## tetragonal YAu₄Sn(110) surface (P4/mmm), 10.3 Å thick
HSEsol results
calculated bandgap energy: 0.00 eV

## hexagonal LaCuGa (P6̄2m)
PBEsol results
lowest optical-branch frequency at the BZ center (negative for an imaginary mode): 75.55 cm-1

## cubic cesium hexabromouranate(IV) (Cs₂UBr₆) (Fm3̄m)
PBEsol+SOC results
remark: doubtful: the moment doesn't fit the electron count, so bands are partly filled on this k-mesh
largest on-site spin moment: 1.623 μ_B
max. abs. orbital moment on a single atom: 3.112 μ_B

## Pd8InGa2 (Immm), (001) surface, 12.1 Å film
HSEsol results
calculated bandgap energy: 0.00 eV

## hexagonal niobium (Nb) (P6₃/mmc), (101̄0) face, 4.7 Å thick
vdW-DF3-opt1 results
E_vac − EF: 4.11 eV
measured: Nb (bcc, Im-3m): work function = 3.99 eV (thermal work function)

## orthorhombic Ti₂NbPt₃ (Imma)
PET-OMat-S (machine-learned potential) results
ΔEf: -0.82 eV atom⁻¹

## V3Ru4Zn (R-3m), (11-20) surface, 6.3 Å film
HSE06 results
E_vac − EF: 4.79 eV

## tetragonal Ti₈Al (I4/mmm), Ta substituting for Ti (TaTi) (next to 2 Al and 10 Ti), substituted fraction x = 1/24
WC results
remark: doubtful: it includes the strain energy of another functional's geometry
substitution energy: 0.17 eV

## C40 tantalum digermanide, Ni substituting for Ge (NiGe) (site 2 of 2), 5.56% Ni doping
PBEsol results
density of states within about 0.4 eV of the Fermi energy: 0.341 states/eV per atom

## orthorhombic Bi₂SeO₆(110) surface (Ccce), 5.3 Å thick
HSE06 results
mean nearest-neighbour distance: 1.853 Å
slab thickness between the outermost nuclei: 4.928 Å
shortest interatomic distance d_min: 1.608 Å

## wurtzite-stannite copper zinc germanium sulfide (Pmn2₁), Pt substituting for Cu (PtCu), substituted fraction x = 1/8
HSE06 results
calculated HOMO-LUMO gap: 1.039 eV
total spin moment per cell: 1 μ_B
largest on-site spin moment: 0.413 μ_B

## monoclinic ScInGaN₃ (Cc), Ti substituting for Sc (TiSc), substituted fraction x = 1/6
r2SCAN+D3(BJ) results
substitution energy: 1.45 eV